Computed values

DFT (r2SCAN) gives B5P3AsSb (R3m) (remark: without LO-TO splitting) a highest zone-center phonon of 809 cm⁻¹.
PET-OMat-S (machine-learned potential) predicts that La2CuNi2 (Immm) (remark: without LO-TO splitting) has a highest zone-center phonon of 182 cm⁻¹.
PET-OMat-S (machine-learned potential) gives Al3NPAs (Imm2) (remark: without LO-TO splitting) a highest zone-center phonon of 503 cm⁻¹.
DFT (r2SCAN) gives the indium gallium aluminum phosphide In2Ga4AlP7 (Imm2) (remark: without LO-TO splitting) a highest zone-center phonon of 452 cm⁻¹.
DFT (r2SCAN) gives the cadmium zinc selenide Cd3ZnSe4 (R3m) (remark: without LO-TO splitting) a highest zone-center phonon of 222 cm⁻¹.
hybrid DFT (HSE06) predicts that CuAlTe2 (copper aluminium ditelluride) (R3m) (uniaxial [1-100] strain of +4.5%) (remark: without LO-TO splitting) has a highest zone-center phonon of 378 cm⁻¹.
DFT (LDA) gives Pb4SSeTe2 (R-3m) (remark: without LO-TO splitting) a highest zone-center phonon of 191 cm⁻¹.
DFT (r2SCAN) gives the yttrium indium gallium nitride Y2In2GaN5 (R-3m) (remark: without LO-TO splitting) a highest zone-center phonon of 599 cm⁻¹.